Within PET-OMat-S+D3(BJ) (machine-learned potential), 1T-tin diselenide (-2.25% strain applied along the [1-100] axis) is found to have a lowest zone-centre optic mode frequency (negative when imaginary) of 120.0 1/cm.
cubic perovskite lead metastannate was studied in MACE-MPA-0 (machine-learned potential), where its lowest zone-centre optic mode frequency (negative when imaginary) equals -113.0 1/cm.
SrCu2O3 in No. 65 (at 3 GPa) was studied in LDA, where its lowest zone-centre optic mode frequency (negative when imaginary) equals 119.8 1/cm.
tetragonal NbRu was studied in PBEsol, where its lowest zone-centre optic mode frequency (negative when imaginary) equals 133.4 1/cm.
PtNiCu2 in C2/m was studied in SevenNet-0 (machine-learned potential), where its lowest zone-centre optic mode frequency (negative when imaginary) equals 96.17 1/cm.
Within PBEsol, α-MoB2 in P6/mmm (+1.5% shear strain between [0001] and [11-20]) (remark: doubtful: differences from other cells or methods may come from unequal k-meshes, smearings or other settings) is found to have a lowest zone-centre optic mode frequency (negative when imaginary) of 293.8 1/cm.
Pb3GeSn2 in No. 156 was studied in PET-OMat-S (machine-learned potential), where its lowest zone-centre optic mode frequency (negative when imaginary) equals 18.06 1/cm.
BaFe2HfO6 in R3 was studied in MACE-MPA-0 (machine-learned potential), where its lowest zone-centre optic mode frequency (negative when imaginary) equals 105.4 1/cm.
Within PET-MAD-S 1.6 (machine-learned potential), Ge5HfN8 in No. 82 is found to have a lowest zone-centre optic mode frequency (negative when imaginary) of 80.77 1/cm.
BPS4 in I222 was studied in rev-vdW-DF2, where its lowest zone-centre optic mode frequency (negative when imaginary) equals 86.27 1/cm.
Cd2InN in No. 63 was studied in PET-MAD-S 1.6 (machine-learned potential) (remark: doubtful: it relaxed to a cell whose proportions differ from the given one's by over 8%), where its lowest zone-centre optic mode frequency (negative when imaginary) equals -25.58 1/cm.
Pb2GeSe3 in P-3m1 was studied in PBEsol, where its lowest zone-centre optic mode frequency (negative when imaginary) equals -38.04 1/cm.